When Ba$_{3}$O$_{8}$Sr (#71) is calculated with SevenNet-l3i5+D3(BJ) (machine-learned potential) (remark: doubtful: the cell and its end members may not have kept one structure), the mixing enthalpy with respect to I4/mmm BaO$_{2}$ and I4/mmm SrO$_{2}$ is 12.11 meV atom⁻¹.
We ran PBEsol+D3 on BaO$_{4}$Sr (#65) (remark: doubtful: it includes the strain energy of another functional's geometry) and found that its mixing enthalpy with respect to I4/mmm BaO$_{2}$ and I4/mmm SrO$_{2}$ is 31.02 meV atom⁻¹.